[DFT-PBEsol] CoTiSi (space group P21/m, #11): density of states within about 0.4 eV of the Fermi level = 0.746 states/eV per atom, shear modulus (Hill average) = 76.17 GPa, Young's modulus (Hill average) = 202.3 GPa, Poisson's ratio (Hill average) = 0.328, longitudinal speed of sound in a polycrystal = 7.093 km/s, transverse speed of sound in a polycrystal = 3.591 km/s
[DFT-PBEsol] MoVTa4C4 (space group P-1, #2), W_Ta (site 2 of 2), substituted fraction x = 1/12: density of states within about 0.4 eV of the Fermi level = 0.549 states/eV per atom
[DFT-HSE06] ScPdSn (space group P-62c), neutral Pd vacancy (10-fold site), 36-atom cell: density of states within about 0.4 eV of the Fermi level = 0.307 states/eV per atom
[vdW-DF2] GeSiCSn (space group Pmm2, #25): density of states within about 0.4 eV of the Fermi level = 0.148 states/eV per atom
[DFT-HSE06] Cu3Y2Si (space group Fmmm, #69), Vac_Y (q = 0) (next to 8 Cu and 4 Si), supercell of 36 atoms: density of states within about 0.4 eV of the Fermi level = 0.436 states/eV per atom
[DFT-HSE06] Ni2PdGe4 (space group R-3m, #166), Fe_Ni, substituted fraction x = 1/8: density of states within about 0.4 eV of the Fermi level = 0.286 states/eV per atom
[TM] Hf2Nb2C3 (space group P-1): density of states within about 0.4 eV of the Fermi level = 0.325 states/eV per atom
[WC] NbCuAl2 (space group P4/mmm), neutral N interstitial, 32-atom cell: density of states within about 0.4 eV of the Fermi level = 0.309 states/eV per atom
[optPBE-vdW] ZrWN (space group P4/nmm): density of states within about 0.4 eV of the Fermi level = 0.902 states/eV per atom
[DFT (LDA)] Sn2TiS2Te4 (space group C2/m, #12): density of states within about 0.4 eV of the Fermi level = 0.426 states/eV per atom
[DFT-PBEsol] CoCuLaP2 (space group I-4m2, #119): density of states within about 0.4 eV of the Fermi level = 0.621 states/eV per atom
[r2SCAN+rVV10] Pd7ScP2 (space group I4/mmm, #139): density of states within about 0.4 eV of the Fermi level = 0.355 states/eV per atom
[DFT-HSE06] Ni2Rh2AsP (space group P4mm, #99), Ir_Rh (next to 1 P), substituted fraction x = 1/8: density of states within about 0.4 eV of the Fermi level = 0.102 states/eV per atom
[DFT-r2SCAN] ZnAu2Pd2 (space group Fmmm, #69): density of states within about 0.4 eV of the Fermi level = 0.261 states/eV per atom, shear modulus (Hill average) = 40.35 GPa, Young's modulus (Hill average) = 111.7 GPa, Poisson's ratio (Hill average) = 0.384, longitudinal speed of sound in a polycrystal = 3.857 km/s, transverse speed of sound in a polycrystal = 1.676 km/s
[r2SCAN+rVV10] CoSc2Si2 (space group P4/mbm, #127), Co_Si (q = 0), supercell of 30 atoms: density of states within about 0.4 eV of the Fermi level = 0.595 states/eV per atom, spin polarisation near the Fermi level = -7.81 %, net spin moment of the cell = 6.899 μB, largest spin moment on one atom = 1.548 μB
[DFT-HSE06] CdSb2 (space group P-3m1, #164), Pb_Sb, substituted fraction x = 1/18: density of states within about 0.4 eV of the Fermi level = 0.363 states/eV per atom
[r2SCAN+D3(BJ)] Ti7C3N4 (space group R-3m, #166): density of states within about 0.4 eV of the Fermi level = 0.314 states/eV per atom
[r2SCAN+rVV10] Mn13Fe3 (space group Amm2): density of states within about 0.4 eV of the Fermi level = 0.716 states/eV per atom, spin polarisation near the Fermi level = -57.06 %, largest spin moment on one atom = 3.823 μB
[DFT-r2SCAN] Al11Re4 (space group P-1, #2), C_i (q = 0), supercell of 30 atoms: density of states within about 0.4 eV of the Fermi level = 0.263 states/eV per atom
[DFT-r2SCAN] USb2 (uranium diantimonide) (space group P4/nmm, #129), Ge_Sb (5-fold site), substituted fraction x = 1/16: density of states within about 0.4 eV of the Fermi level = 0.915 states/eV per atom, spin polarisation near the Fermi level = 0.70 %, net spin moment of the cell = 0.528 μB, largest spin moment on one atom = 2.150 μB
[DFT-r2SCAN] Sc6SiS5 (space group C2/m, #12): density of states within about 0.4 eV of the Fermi level = 0.427 states/eV per atom
[MS-B86bl] BiPd6Ca (space group P4/mmm, #123): density of states within about 0.4 eV of the Fermi level = 0.579 states/eV per atom
[DFT-HSE06] Zn3Pt4Ta (space group P4/mmm, #123), Ga_Zn (site 2 of 2), 8.33% Ga-doped: density of states within about 0.4 eV of the Fermi level = 0.257 states/eV per atom
[DFT-HSE06] omega-phase titanium, Nb_Ti (11-fold site), substituted fraction x = 1/48: density of states within about 0.4 eV of the Fermi level = 0.675 states/eV per atom